DFT results

Ga2TaNbO8 [P2]
functional: PBEsol
lowest ω_opt(Γ) (< 0 if imaginary): 124.5 1/cm
mean clamped-ion dielectric constant: 5.301
zero-frequency electronic refractive index (directional average): 2.302

orthorhombic BrCd2Cl3 [#25]
functional: r²SCAN+D3(BJ)
lowest ω_opt(Γ) (< 0 if imaginary): 42.46 1/cm